First-principles data

## monoclinic BaSrBi$_{4}$O$_{12}$ (space group C2/m, No. 12)
r²SCAN+rVV10 results
electron band mass: 0.42 m_0

## AgCuGa4 (space group P4/mmm)
PBEsol results
average DOS within approximately ±0.2 eV of the Fermi level: 0.297 states/eV per atom

## monoclinic SrCrF$_{5}$ (space group C2/c, No. 15), neutral F monovacancy ($\mathrm{V_{F}}$) (site 1 of 3), calculated in a cell of 28 atoms
HSE06 results
remark: doubtful
calculated maximum gap around the Fermi energy: 1.796 eV

## hexagonal Sr$_{2}$Ga$_{3}$Al (space group P$\bar{6}$m2, No. 187), substitutional Sn impurity at the Ga site ($\mathrm{Sn_{Ga}}$) (site 2 of 3), sublattice concentration 1/12
LDA results
remark: doubtful: it includes the strain energy of another functional's geometry
substitution energy E$_{sub}$: -0.31 eV

## orthorhombic AuSnBi$_{2}$(100) surface (space group Pmmn, No. 59), film thickness 7.8 Å
HSE06 results
remark: doubtful: it includes the strain energy of another functional's geometry
surface energy per unit area: 0.40 J/m2

## double perovskite Sr$_{2}$InNbO$_{6}$ (space group P2$_{1}$/c, No. 14)
HISS results
calculated energy gap: 6.19 eV

## monoclinic La$_{3}$NPBi(010) surface (space group P2$_{1}$/m, No. 11), film thickness 6.5 Å
HSE06 results
calculated direct band gap: 0.348 eV

## β-PtAl(110) surface, film thickness 8.6 Å
r2SCAN results
average DOS within approximately ±0.2 eV of the Fermi level: 0.366 states/eV per atom

## CoPt3 (space group R-3m), (11-20) surface, 6.8 Å film
r2SCAN results
work function: 4.91 eV

## SrPd2In (space group R-3m), (10-10) surface, 8.0 Å film
HSE06 results
work function: 3.20 eV

## orthorhombic Zr$_{6}$NbRh$_{5}$ (space group Immm, No. 71)
HISS results
calculated energy gap: 0.00 eV

## Ba2IrCuO6 (space group Fm-3m), Co substituting for Cu, 1 in 4
HSE06 results
remark: doubtful
net magnetic moment of the simulation cell (spin only): 6 Bohr magnetons
largest single-site spin moment (m$_{max}$): 2.769 Bohr magnetons